Computed values

Within scalar-relativistic Hartree-Fock, an isolated pair of neutral Si and Cs atoms (lowest electronic state found, head-on collision, by centre-of-mass energy) (remark: not checked against measurements) is found to have a distance of closest approach at 1000 eV of 0.568 Å and a distance of closest approach at 3000 eV of 0.3797 Å.

an isolated pair of neutral Al and Ag atoms (lowest electronic state found, head-on collision, by centre-of-mass energy) was studied in scalar-relativistic CCSD(T) (remark: not checked against measurements), where its distance of closest approach at 1 eV equals 1.806 Å, its distance of closest approach at 3 eV equals 1.695 Å, its distance of closest approach at 10 eV equals 1.492 Å, its distance of closest approach at 30 eV equals 1.260 Å, its distance of closest approach at 100 eV equals 1.003 Å and its distance of closest approach at 300 eV equals 0.765 Å.

Within scalar-relativistic Hartree-Fock, a single gas-phase pair of neutral P and Xe atoms (lowest electronic state found, head-on collision, by centre-of-mass energy) (remark: not checked against measurements) is found to have a distance of closest approach at 1 eV of 2.868 Å, a distance of closest approach at 3 eV of 2.377 Å, a distance of closest approach at 10 eV of 1.801 Å, a distance of closest approach at 30 eV of 1.479 Å, a distance of closest approach at 100 eV of 1.138 Å and a distance of closest approach at 300 eV of 0.835 Å.

Within scalar-relativistic MP2, a single gas-phase pair of neutral N and Ba atoms (lowest electronic state found, head-on collision, by centre-of-mass energy) (remark: not checked against measurements) is found to have a distance of closest approach at 1000 eV of 0.4604 Å.

a single gas-phase pair of neutral Nb and Ru atoms (lowest electronic state found, head-on collision, by centre-of-mass energy) was studied in scalar-relativistic MP2 (remark: not checked against measurements; far from CCSD(T), as second order isn't enough), where its distance of closest approach at 1 eV equals 1.522 Å, its distance of closest approach at 3 eV equals 1.498 Å and its distance of closest approach at 10 eV equals 1.426 Å.

Within scalar-relativistic LDA, a single gas-phase pair of neutral C and Br atoms (lowest electronic state found, head-on collision, by centre-of-mass energy) (remark: not checked against measurements) is found to have a distance of closest approach at 1000 eV of 0.380 Å and a distance of closest approach at 3000 eV of 0.2334 Å.

a single gas-phase pair of neutral Ca and Sc atoms (lowest electronic state found, head-on collision, by centre-of-mass energy) was studied in scalar-relativistic MP2 (remark: not checked against measurements), where its distance of closest approach at 1 eV equals 2.583 Å, its distance of closest approach at 10 eV equals 1.603 Å, its distance of closest approach at 30 eV equals 1.285 Å, its distance of closest approach at 100 eV equals 0.960 Å, its distance of closest approach at 300 eV equals 0.719 Å and its distance of closest approach at 1000 eV equals 0.481 Å.

Within scalar-relativistic LDA, a single gas-phase pair of neutral In and Sn atoms (lowest electronic state found, head-on collision, by centre-of-mass energy) (remark: not checked against measurements) is found to have a distance of closest approach at 1000 eV of 0.723 Å and a distance of closest approach at 3000 eV of 0.523 Å.

a single gas-phase pair of neutral Fe and I atoms (lowest electronic state found, head-on collision, by centre-of-mass energy) was studied in scalar-relativistic ωB97M-V (remark: not checked against measurements), where its distance of closest approach at 1000 eV equals 0.621 Å and its distance of closest approach at 3000 eV equals 0.446 Å.

Within scalar-relativistic MP2, an isolated pair of neutral Li and Lu atoms (lowest electronic state found, head-on collision, by centre-of-mass energy) (remark: not checked against measurements) is found to have a distance of closest approach at 1000 eV of 0.3435 Å and a distance of closest approach at 3000 eV of 0.2167 Å.

Within scalar-relativistic LDA, an isolated pair of neutral B and Ni atoms (lowest electronic state found, head-on collision, by centre-of-mass energy) (remark: not checked against measurements) is found to have a distance of closest approach at 1000 eV of 0.3173 Å and a distance of closest approach at 3000 eV of 0.1958 Å.

Within scalar-relativistic CCSD(T), an isolated pair of neutral He and In atoms (lowest electronic state found, head-on collision, by centre-of-mass energy) (remark: not checked against measurements) is found to have a distance of closest approach at 1 eV of 1.870 Å, a distance of closest approach at 3 eV of 1.529 Å, a distance of closest approach at 10 eV of 1.201 Å, a distance of closest approach at 30 eV of 0.936 Å, a distance of closest approach at 100 eV of 0.660 Å and a distance of closest approach at 300 eV of 0.4521 Å.

a single gas-phase pair of neutral P and Ag atoms (lowest electronic state found, head-on collision, by centre-of-mass energy) was studied in scalar-relativistic r²SCAN (remark: not checked against measurements), where its distance of closest approach at 1 eV equals 1.774 Å, its distance of closest approach at 3 eV equals 1.675 Å, its distance of closest approach at 10 eV equals 1.488 Å, its distance of closest approach at 30 eV equals 1.264 Å, its distance of closest approach at 100 eV equals 1.008 Å and its distance of closest approach at 300 eV equals 0.788 Å.

Within scalar-relativistic MP2, a single gas-phase pair of neutral Be and Ru atoms (lowest electronic state found, head-on collision, by centre-of-mass energy) (remark: not checked against measurements) is found to have a distance of closest approach at 1000 eV of 0.3545 Å and a distance of closest approach at 3000 eV of 0.2156 Å.

Within scalar-relativistic MP2, a single gas-phase pair of neutral Li and Na atoms (lowest electronic state found, head-on collision, by centre-of-mass energy) (remark: not checked against measurements) is found to have a distance of closest approach at 1000 eV of 0.1811 Å and a distance of closest approach at 3000 eV of 0.0927 Å.

a single gas-phase pair of neutral Na and In atoms (lowest electronic state found, head-on collision, by centre-of-mass energy) was studied in scalar-relativistic CCSD(T) (remark: not checked against measurements), where its distance of closest approach at 1 eV equals 2.192 Å, its distance of closest approach at 3 eV equals 1.923 Å, its distance of closest approach at 10 eV equals 1.560 Å, its distance of closest approach at 30 eV equals 1.268 Å, its distance of closest approach at 100 eV equals 0.994 Å and its distance of closest approach at 300 eV equals 0.742 Å.

a single gas-phase pair of neutral Cu and Hg atoms (lowest electronic state found, head-on collision, by centre-of-mass energy) was studied in scalar-relativistic Hartree-Fock (remark: not checked against measurements), where its distance of closest approach at 1 eV equals 2.266 Å, its distance of closest approach at 3 eV equals 1.978 Å, its distance of closest approach at 10 eV equals 1.688 Å, its distance of closest approach at 30 eV equals 1.429 Å, its distance of closest approach at 100 eV equals 1.148 Å and its distance of closest approach at 300 eV equals 0.898 Å.

Within scalar-relativistic r²SCAN, a single gas-phase pair of neutral Tc and Lu atoms (lowest electronic state found, head-on collision, by centre-of-mass energy) (remark: not checked against measurements) is found to have a distance of closest approach at 300 eV of 0.926 Å, a distance of closest approach at 1000 eV of 0.702 Å and a distance of closest approach at 3000 eV of 0.520 Å.

Within scalar-relativistic r²SCAN, a single gas-phase pair of neutral Si and Re atoms (lowest electronic state found, head-on collision, by centre-of-mass energy) (remark: not checked against measurements) is found to have a distance of closest approach at 300 eV of 0.798 Å, a distance of closest approach at 1000 eV of 0.565 Å and a distance of closest approach at 3000 eV of 0.3956 Å.

a single gas-phase pair of neutral Sc and Co atoms (lowest electronic state found, head-on collision, by centre-of-mass energy) was studied in scalar-relativistic PBE0 (remark: not checked against measurements), where its distance of closest approach at 1 eV equals 1.463 Å, its distance of closest approach at 3 eV equals 1.392 Å, its distance of closest approach at 10 eV equals 1.262 Å, its distance of closest approach at 30 eV equals 1.100 Å, its distance of closest approach at 100 eV equals 0.884 Å and its distance of closest approach at 300 eV equals 0.691 Å.

Within scalar-relativistic LDA, a single gas-phase pair of neutral Cs and Os atoms (lowest electronic state found, head-on collision, by centre-of-mass energy) (remark: not checked against measurements; lacks spin-orbit coupling, which matters here) is found to have a distance of closest approach at 1 eV of 1.980 Å, a distance of closest approach at 3 eV of 1.891 Å, a distance of closest approach at 10 eV of 1.727 Å, a distance of closest approach at 30 eV of 1.524 Å and a distance of closest approach at 100 eV of 1.262 Å.

a single gas-phase pair of neutral Mg and Ga atoms (lowest electronic state found, head-on collision, by centre-of-mass energy) was studied in scalar-relativistic Hartree-Fock (remark: not checked against measurements), where its distance of closest approach at 1000 eV equals 0.4513 Å and its distance of closest approach at 3000 eV equals 0.2983 Å.

a single gas-phase pair of neutral Cl and Au atoms (lowest electronic state found, head-on collision, by centre-of-mass energy) was studied in scalar-relativistic CCSD(T) (remark: not checked against measurements; less sure, as one determinant describes the pair poorly), where its distance of closest approach at 1000 eV equals 0.609 Å.

Within scalar-relativistic MP2, a single gas-phase pair of neutral Si and Rb atoms (lowest electronic state found, head-on collision, by centre-of-mass energy) (remark: not checked against measurements) is found to have a distance of closest approach at 1000 eV of 0.512 Å and a distance of closest approach at 3000 eV of 0.3349 Å.